Calculated properties

formula, space group, case, theory, remark, heat of formation [eV per atom]
Fe7W, Im-3m, -, GGA-PBEsol, -, 0.02
MoReS₂Se₂, P6̄m2, -, LDA, doubtful: it includes the strain energy of another functional's geometry, -0.61
BaSrHf2O6, P4/mmm, -, LDA, doubtful: it includes the strain energy of another functional's geometry, -3.95
ordered Ga₀.₅Al₀.₅N, P3m1, ordered P3m1 structure with 33% unlike-atom pairs, GGA-PBE, doubtful: it includes the strain energy of another functional's geometry, -0.95